DFT results

SiGeS2Se2 in C2/m, SL with (m, n) = (1, 1)
functional: GLLB-SC
m_h* (harmonic average over directions): 1.575 m_0

TiHfCl6 in P-31m
functional: EV93
electronic density of states near the Fermi level (within about 0.4 eV): 0.451 states/eV per atom

MoTaTi2GeSi in Pm, SL with (m, n) = (2, 2)
functional: DFT (r2SCAN)
mean interatomic distance between tantalum and its 5 nearest neighbouring atoms: 2.671 angstrom
mean interatomic distance between molybdenum and its 5 nearest neighbouring atoms: 2.611 angstrom

SrNa2Se2 in P-3m1
functional: DFT-PBEsol
volume: 27.2 Å³ per atom

ScNaS2 in P3m1
functional: AM05
average electron effective mass: 0.82 m_0

In2SeS in P2/m, SL with (m, n) = (1, 1)
functional: hybrid DFT (HSE06)
strong-absorption onset (α = 10 μm⁻¹): 2.451 eV
R(589 nm): 29.97 %
n at 589 nm: 3.420
k (589 nm): 0.012
n at 193 nm: 1.779
k (193 nm): 1.982

W3Ge in Pm-3n
functional: DFT-PBEsol
volume: 15.1 Å³ per atom

VHf4 in C2/m
functional: BEEF-vdW
remark: doubtful: it includes the strain energy of another functional's geometry
formation enthalpy: 0.13 eV/atom